Simulation summary

According to r2SCAN molecular dynamics, one impact of a neutral 25 eV Ar atom on hydroxylated monoclinic HfO2(-111), with 2.3 terminal OH and 2.3 bridging OH per nm², after 4.6 exchanges per nm² of OH for Cl (incident along the normal, on a line that passes 0.71 Å from Cl 1.5 Å above the top and 0.86 Å from Hf 0.8 Å below the top, slab at 0 K, depths below the host's highest atom, negative above it) (remark: one trajectory, not a mean) has a kinetic energy of the projectile (at 38.7 fs) of 6.40 eV, a kinetic energy of the projectile (at 50.7 fs) of 6.07 eV, a kinetic energy of the projectile (at 78.4 fs) of 4.48 eV, a kinetic energy of the projectile (at 107.6 fs) of 3.87 eV, a kinetic energy of the projectile (at 151.7 fs) of 4.55 eV and a kinetic energy of the projectile (at 179.3 fs) of 4.65 eV.

According to DFT (r2SCAN), BP (F-43m) with Ge on 3.12% of the B sites (1.3×10²¹ cm⁻³) (periodic array of neutral dopants, at the undoped r2SCAN lattice, no spin-orbit coupling) (remark: not checked against measurements) has a number of free electrons per dopant of 1.

According to DFT (PBEsol), the band of the umbrella of CH3 bonded to N (one mode per cell) at the reacting site after the step SiMe3(NMe2) → SiMe3* + NMe2* on bare Au(111) surface (cell covering 1.2 square nanometres) (remark: not checked against measurements; the real surface's full reconstruction is left out; the product may have lower forms) has an infrared intensity (per cell, field normal to the surface) of 0.0 km/mol.

At the DFT (r2SCAN) level, the (B_Mg + Sc_Mg) complex in rock-salt magnesium oxide (charge 0, C1 symmetry, local vibrational mode: the 2nd highest of 2, an asymmetric O-B-O stretch) (remark: its lab check passed, but had no case like this) shows a harmonic wavenumber of 775 cm-1 and a harmonic wavenumber (¹⁰B in place of ¹¹B at the defect's B) of 795 cm-1.

According to r2SCAN+rVV10, the reaction SiH3(g) + H* → SiH4(g) (abstraction by a radical) at a surface Si atom that is rebonded to a step on H-covered Si(001)-2×1 with rebonded SB steps (4.73 nm² cell) has a Si-H distance at the transition state (a bond that the reaction forms) of 2.11 Å, a Si-H distance at the transition state (a bond that the reaction breaks) of 1.56 Å and a lower bound on the transition state's imaginary frequency of 337 cm-1.

According to HSE06//r2SCAN+rVV10, the removal of one surface atom as SiF4(g) on α-quartz SiO2(0001) with 9.7 F per nm², after adsorption of 2.8 HF per nm² (simulation cell with a 1.44 nm² cross-section parallel to the surface) (remark: not checked against measurements; a rebuilt layer, which a real surface needn't reach; an upper bound) has a removal energy (at the easiest site found, with any ligands taken from the surface) of 2.29 eV.

At the PBEsol + Landauer transport level, Mg impurity at the hcp Ru (20-21)[1-210] symmetric tilt GB (replacing Ru, 1.39 solute atoms per nm²) (remark: the same calculation in r2SCAN missed its lab check on pure metals' clean boundaries; may not be converged) shows a specific resistance added to the clean boundary's of 0.101 fΩ m², a specific resistance of 0.573 fΩ m², a mean electron reflection probability of 46.1 % and a Landauer conductance per area of 0.8049 ×10¹⁵ S/m².

According to r2SCAN+rVV10, polar orthorhombic HfO2 (space group 29) with cation-site Ca at 6.25% and compensating O vacancies on 3.12% of the O sublattice (epitaxially strained to the (111) plane of the polar phase at 0% biaxial strain, in its own lowest-energy orientation, single Hf30Ca2O62 SQS) has an effective coordination number of Ca of 5.9, a mean bond length of Ca of 2.303 Å, an effective coordination number of Hf of 6.6, a mean bond length of Hf of 2.124 Å, an effective coordination number of O of 3.4 and a mean bond length of O of 2.129 Å.

According to hybrid DFT (HSE06), a Zr_C center in silicon carbodiimide nitride (space group Aea2, orthorhombic) (remark: less sure for a partly filled d or f shell; the host's gap may be too narrow) has a transition level above valence band (+1/0) of 1.62 eV and a transition level below conduction band (+1/0) of 4.16 eV.

According to DFT (r2SCAN), a regular Si atom (as a self-trapping site) near the interface of amorphous HfO2 on amorphous SiO2 (2.2 Å into the amorphous SiO2 from interface 1, at a site bonded to 4 O, Fermi level at the VBM of amorphous HfO2) (remark: one site in one model; not checked against measurements) has a formation energy from the neutral site as built (charge 0) of 0.00 eV.

According to DFT (r2SCAN), the (V_Si + H_i) complex in 4H-silicon carbide (at the k site of Si, total magnetic moment 1 μ_B for q = -2 and 0 μ_B for q = -3) (remark: such energies were too low in their lab check) has a vertical photoionization energy (electron release from charge -3) of 0.65 eV and a vertical emission energy if radiative (hole capture at charge -3) of 1.96 eV.

At the ωB97M-V/SMD//B3LYP-D4 level, the aqueous cleavage of the Si-O bond of Si(OSiH3)F2-OSiH3 (a cluster model of SiO2) by acid hydrolysis with H3O⁺ (6 further explicit waters, etchant at 1 mol/L, associative path) (remark: this method missed its lab check; probably too high, as the hydronium must stay beside the bond) shows an electronic energy of the third intermediate relative to the separated reactants (adduct) of -20.6 kJ/mol, an electronic energy of the fourth transition state relative to the separated reactants (Si-O breaks) of -14.9 kJ/mol and an electronic energy of the product complex relative to the separated reactants of -23.7 kJ/mol.

At the DFT (r2SCAN) level, an In atom (bonded to 5 O; to 6 O without the defect; 2.89 Å from the defect) at an O vacancy holding two H (charge +2; as one H on metal and a hydroxyl; the missing O was bonded to 3 In; nearest metals In at 2.2 Å, In at 2.3 Å, In at 2.4 Å, In at 3.2 Å and In at 3.2 Å) in a-In2O3 (remark: such values missed their lab check, which had only other elements; a learned potential made the glass) shows a quadrupole coupling C_Q of ¹¹⁵In of -331 MHz and a field-gradient asymmetry η of 0.59.

At the PBEsol ΔSCF on r2SCAN+rVV10 geometries level, a surface Zn atom (bonded to 5 O; 1.2 Å below the adsorbate-free surface's top heavy atom; one of 2 alike) beside the adsorbed product of the step O-H* + O-InMe2* → (O)2InMe* + CH4 (earlier: InMe3 binds at O-H and loses Me as CH4) on hydroxylated w-ZnO(0001) with a bridging OH coverage of 5.6 nm⁻² (adsorption density 0.92 nm⁻²) (remark: its lab check passed, but had no case like this; the slab has an unscreened polarization field; the slab's own field lowers the top's lines by roughly 0.2 eV against the substrate's; its calibration, in a metal, may not carry over; the product may have lower forms) shows a core-level Zn 2p3/2 binding energy (from the vacuum level of the adsorbate-free surface, calibrated to one measured line) of 1023.89 eV.

According to r2SCAN+rVV10, a shorted capacitor of tetragonal (P4mm) KNbO3 (001) between Rh-ended RhAl(001) electrodes (16 cation planes thick, ending in NbO2 below and KO above, CsCl-type RhAl strained to fit the film, abrupt single-domain model, polarized toward the top interface, reached by spontaneous reversal from the opposite polarity) (remark: not checked against measurements; the electrode is strained by up to 5.6%; carriers spilled into the film in r2SCAN+rVV10, so barriers and fields reflect a pinned band edge, not the interface) has an out-of-plane zero-field polarization of the structure in the film's middle of 35.4 μC/cm².

At the hybrid DFT (HSE06) level, the (Ca_Ga + H_i) complex in monoclinic gallium(III) oxide (lowest-energy configuration for each charge state) (remark: the supercell may bias an open shell's anisotropy; not checked against measurements) shows a change in formation energy at a hydrostatic volume change of -1.5% (charge +1, Fermi level at the valence band top) of 232 meV, a change in formation energy at a hydrostatic volume change of +1.5% (charge +1, Fermi level at the valence band top) of -240 meV, a change in formation energy at +2% biaxial strain in the (001) plane (charge +1, Fermi level at the valence band top) of -419 meV, a change in formation energy at -1% strain under uniaxial stress along [100] (charge +1, Fermi level at the valence band top) of 80 meV and a change in formation energy at +1% strain under uniaxial stress along [100] (charge +1, Fermi level at the valence band top) of -76 meV.

At the DFT (r2SCAN) level, an O atom (bonded to 2 Ga and 1 Zn; 3.07 Å from the defect) at interstitial H (charge -1; as a hydroxyl; nearest metals Zn at 2.5 Å, Ga at 2.5 Å, Ga at 2.6 Å, Zn at 2.9 Å and Ga at 3.1 Å) in amorphous In-Ga-Zn-O (In:Ga:Zn = 1:2:1) (remark: such values missed their lab check; a learned potential made the glass; it may ionize in a larger cell; metals trap two of the electrons, and in HSE06 such forms are almost never as stable as charge +1; includes a lasting rearrangement of the glass) shows a quadrupole coupling C_Q of ¹⁷O of 6.56 MHz and a field-gradient asymmetry η of 0.35.

According to optB86b-vdW, a bilayer of GaSe-type In2SSe (S-In-In-Se from the bottom) in AbbA AbbA stacking (stacking listed bottom to top, anions in uppercase) (remark: not checked against measurements; sensitive to the choice of valence shells) has an energy relative to AbbA BccB stacking of 91.26 meV per unit cell and an interlayer spacing between the facing atomic planes of 3.709 Å.

At the B3LYP-D4/C-PCM with no outer waters level, [Au(SO4)(OH)(H2O)2](aq) (square planar, singlet, ligand bound by 1 sulfuryl O; ligand, in any protonation state: sulfate) shows a highest harmonic wavenumber of 3732 cm-1.

According to rev-vdW-DF2//r2SCAN+rVV10, the reaction Ta(NMe2)5 → Ta(NMe2)4* + NMe2* (dissociative adsorption) on clean (100) surface of TiN (cell cross-section 1.16 nm² parallel to the surface) (remark: r2SCAN+rVV10 missed its lab check on barriers; crowded by its periodic images; its electronic state is in doubt; the path was followed in a higher electronic state) has an activation barrier (from the adsorbed state) of 0.46 eV, a transition-state energy (relative to the separated reactants) of -1.00 eV, a reverse barrier of 0.16 eV and an overall barrier (largest rise from any state to a later one) of 0.46 eV.

At the DLPNO-CCSD(T)/CBS//B3LYP-D4 plus ωB97M-V/SMD solvation level, Si–N bond cleavage in Si(NH2)2(OH)-NHSiH3 (silicon nitride cluster model) via acid hydrolysis with aqueous H3O⁺ (1 explicit waters beyond the reactants, c(etchant) = 1 mol/L, associative) (remark: this method missed its lab check; probably overstates the barrier, as another protonated group would leave first; with so few waters the barrier may be far off; ωB97M-V's Si-N barriers are far below those from measured etch rates) shows a Gibbs energy barrier at 25 °C (largest rise from the reactants or any minimum reached first) of 103.7 kJ/mol and a log10 of the Eyring rate per bond in s⁻¹ (25 °C, 1 mol/L of etchant) of -5.4.

At the HISS level, the (N_O + V_Zn) complex in IGZO (space group P2/m, monoclinic) (ordered-cation cell, O site, neighbours 2 Ga + 2 Zn, d_avg = 2.03 Å, M = 0 μB (q = -1), M = 1 μB (q = -2), metastable at q = -1) (remark: one charge is never the lowest (negative U); a lower electronic state was found; such values missed their lab check) shows a vertical emission energy if radiative (electron capture at charge -1) of 1.96 eV, a vertical photoionization energy (electron release from charge -2) of 3.90 eV, a vertical emission energy if radiative (hole capture at charge -2) of 0.14 eV and a vertical photoionization energy (hole release from charge -1) of 2.08 eV.

According to HSE06 on r2SCAN geometries, Ag substituting for Ge at the Lomer dislocation in germanium (space group Fd-3m, cubic) (Burgers vector 1/2⟨110⟩, line along ⟨110⟩, glide plane (001), core structure: 5/7 ring, one defect per 16.1 Å of line) (remark: not checked against measurements; an electronic state is unsure; the crystal between the cell's cores is strongly sheared) has a most stable charge state (at the core, Fermi level 12% of the way up the gap) of -1 e, a most stable charge state (in the bulk, Fermi level 12% of the way up the gap) of 1 e, a transition level above the bulk valence band (+1/0, in the bulk) of 0.10 eV, a transition level above the bulk valence band (0/-1, in the bulk) of 0.21 eV, a transition level above the bulk valence band (-1/-2, in the bulk) of 0.53 eV and a transition level above the bulk valence band (-2/-3, in the bulk) of 0.71 eV.

At the hybrid DFT (HSE06) level, the (Al_Hf + Y_Zr) complex in HZO (space group Pc, monoclinic) (polar orthorhombic phase, Hf and Zr in alternate (001) planes, charge -1, spin 1/2, about C1 symmetry, nucleus: O with 2 Hf at 2.02 to 2.22 Å and 1 Zr at 2.18 Å, 2.59 Å from the atom with the most spin) (remark: this charge is never the stable one) shows a net p spin on the atom (in its PAW sphere) of 0.064 electrons.

According to DFT (PBEsol), diffusion of the interstitial C along the coincidence interface of C54 TiSi2(001) with Si-terminated 3C-SiC(111) (lattice-matched with 3:7 surface cells at a relative rotation of 10.7°, SiC lattice strained 1.6% and 1%, lattice parameters ordered a < b < c) (remark: the same calculation in r2SCAN missed its lab check; an idealized interface) has a segregation energy from the same defect in bulk TiSi2 (negative if bound) of -1.50 eV.

According to binary-encounter-Bethe (BEB) theory on G0W0 levels//ωB97X-D3(BJ), gaseous InH3(PH3) (name: trihydrido(phosphine)indium) (remark: not checked against measurements) has an electron energy at the peak of the ionization cross section of 65 eV.

At the harmonic transition-state theory on rev-vdW-DF2 level, the reaction Hf(cyclo[CCHCHCHCH])(N(CH3)2)3* → Hf(N(CH3)2)3* + cyclo[CCHCHCHCH]* on Hf/N-terminated HfN(100) (remark: this method missed its lab check on barriers; an adsorbate's ring lies on the surface, and has nearly left its metal; no saddle was found on the path) shows a log10 of the forward rate constant in s⁻¹ (200 °C) of 6.6, a log10 of the forward rate constant in s⁻¹ (300 °C) of 7.9 and a log10 of the forward rate constant in s⁻¹ (400 °C) of 8.8.

According to r2SCAN+rVV10//rev-vdW-DF2, the step Si3H8* → SiH3SiHSiH3* + H* on O-precovered CsCl-type RuSi(110) (Ru/Si termination, 12.3 O nm⁻²) (0.97 nm² of surface per periodic cell) (remark: the same calculation in rev-vdW-DF2 missed its lab check on clean surfaces' barriers; the surface itself rearranges; the layer rearranges into a lower form than its reference; an adsorbed state may be short-lived; it may split as it lands; the layer has a lower arrangement that the search missed; the barrier may be too high, as the path starts above the reactants' lowest state; counts from the reactant's rearranged layer; the top may be too high, as its layer is in a higher form than the reactant's; the search may have missed a lower arrangement of the layer; may include a further rebuilding of the surface; a lower path, on which other bonds change too, may exist) has an activation barrier from the adsorbed reactant of 0.66 eV.

According to r2SCAN+rVV10 on r2SCAN geometries, an interstitial gallium impurity in amorphous hydrogenated silicon-rich nitride (SiN:H, 13% H) (ground-state site in each structural model, averaged over models) (remark: not checked against measurements; the glass is a bond-switching model) has a transition level above valence band (+1/0) of 1.69 eV.

According to r2SCAN ΔSCF on r2SCAN+rVV10 geometries, a surface Ir atom (bonded to 9 Ir, and to Cl of the adsorbate; 0.1 Å above the adsorbate-free surface's top heavy atom; one of 4 alike) beside intact adsorbed SnCl4 on bare Ir(111) (coverage 0.98 per nm²) (remark: its lab check passed, but had no case like this; partly dissociated, with a bond stretched by over 18%; at best metastable, as a reacted form is lower) has a core-level Ir 4f7/2 binding energy (from the Fermi level, calibrated to one measured line) of 60.65 eV, a core-level Ir 4f7/2 binding-energy shift (relative to the substrate's own line) of -0.16 eV, an initial-state part of the Ir 4f7/2 shift (relative to the substrate's own line) of -0.22 eV and a final-state (screening) part of the Ir 4f7/2 shift (relative to the substrate's own line) of 0.06 eV.

At the DFT (r2SCAN) level, a Fe_N center in molybdenum mononitride (space group Pnma, orthorhombic) (Δμi ≤ 0 and vacancy E_f ≥ 0 as the only bounds on the rich limits, no limits from other compounds) (remark: not checked against measurements; the perfect host can distort, which makes this less sure) shows a solution energy (Mo-rich, Fe from bulk Fe) of 4.72 eV and a solution energy (N-rich, Fe from bulk Fe) of 5.75 eV.

According to rev-vdW-DF2, CH3OH on Rh(111) in the presence of preadsorbed acac (1.3 ligands/nm²) (1.57 nm² cell, acac: acetylacetonate) has a net Bader charge on the adsorbate of 0.07 e, a work function change on adsorption of -0.30 eV and a highest harmonic wavenumber of the adsorbate of 3240 cm-1.